DFT results

formula; symmetry; system; theory; remark; result
SnSi3; R-3m; -; r2SCANh; -; calculated electronic band gap 0.75 eV
ZrTi3Mo6Cr2; R3m; -; HSE06; -; calculated electronic band gap 0.00 eV
Pb3HgSeTe3; Amm2; -; r²SCAN; -; ΔH_f -0.42 eV/atom
NbCr7; I4/mmm; -; HSE03; -; V/N 12.0 Å^3/atom
SrN3Br; P21/m; -; PBEsol; -; bulk modulus B 42 GPa
Zr6Zn4InSn; I4/mmm; -; optB86b-vdW; doubtful: it includes the strain energy of another functional's geometry; excess enthalpy over a mechanical mixture of P4/mmm Zr3Zn2In and P4/mmm Zr3Zn2Sn -8.781 meV per atom
EuCa3Zn2; P4mm; -; PET-OMat-S (machine-learned potential); without LO-TO splitting; highest Γ-point phonon frequency 160 cm^-1
Ga2AlB2P5; R3m; -; HSE06; -; electron band mass 0.36 m_e
TaNbSi3As; Cm; -; r²SCAN; -; avg. 1NN shell distance (Si site) 2.693 Å
CdZnGe2P4; I-4; -; LDA; -; V/N 20.4 Å^3/atom
vulcanite copper(II) telluride; -; +3% isotropic strain within the (001) plane; rVV10; doubtful; strain-induced change in total energy 8.171 meV per atom
Zr6ScGa2O3; C2/m; -; PBEsol; -; "density of states within about 0.4 eV of the Fermi energy 0.718 states/eV per atom; polycrystalline shear modulus in the Voigt-Reuss-Hill approximation 48.72 GPa; Young's modulus E in the Hill approximation 129.0 GPa; Hill-averaged Poisson ratio 0.324; longitudinal sound velocity v_l (polycrystalline) 5.305 km/s; polycrystalline transverse sound velocity 2.708 km/s"
Cs5H4F; R-3m; -; HSE06; doubtful: it includes the strain energy of another functional's geometry; ΔH_f -0.68 eV/atom
YGaAl2N4; Pmm2; +3.6% uniaxial strain parallel to [010]; optPBE-vdW; -; V/N 12.7 Å^3/atom
cubic Laves phase TaCo2; -; -; revTPSS; -; "density of states within about 0.4 eV of the Fermi energy 1.352 states/eV per atom; spin polarization near E_F -14.18 %; maximum atom-resolved spin moment 0.355 μ_B"
Ra4TeSeF4; Cmmm; -; optB88-vdW; doubtful: it includes the strain energy of another functional's geometry; excess enthalpy over a mechanical mixture of I4/mmm Ra2TeF2 and I4/mmm Ra2SeF2 8.895 meV per atom
LiZnAsO4; I-4; -; r²SCAN; -; "lattice thermal conductivity at 300 K, averaged over x, y and z 9.005 W m⁻¹ K⁻¹; lattice contribution to the thermal conductivity normal to the c axis at 300 K 7.316 W m⁻¹ K⁻¹; lattice thermal conductivity in the c direction at 300 K 12.38 W m⁻¹ K⁻¹; mean phonon thermal conductivity κ_ph at 300 K, excluding phonon-isotope scattering 9.121 W m⁻¹ K⁻¹"
InGaBAs3; Cm; -; PBEsol; -; lowest optical-branch frequency at the BZ center (negative for an imaginary mode) 55.90 cm^-1
PdAuAgIn; Pmmm; -; PBEsol; -; V/N 17.0 Å^3/atom
PbSc2HfO6; R3; -; MACE-MPA-0 (machine-learned potential); -; lowest optical-branch frequency at the BZ center (negative for an imaginary mode) 78.07 cm^-1
In2Ga3P2Bi3; R3m; -; r²SCAN; -; ΔH_f -0.09 eV/atom
Sr2CaAu; P4mm; -; PBEsol; -; "elastic constant C33 37.39 GPa; elastic constant C44 13.77 GPa; direction-averaged ω_p 3.541 eV; in-plane Drude plasma frequency 3.350 eV; c-axis Drude plasma frequency 3.894 eV; ρ × λ (directional average) 20.39 10⁻¹⁶ Ω m²"
ScAu2Al; Fm-3m; -; PBEsol; -; V/N 17.2 Å^3/atom
Li5HF4; R-3m; +3% isotropic strain within the (0001) plane; r²SCAN; -; V/N 8.4 Å^3/atom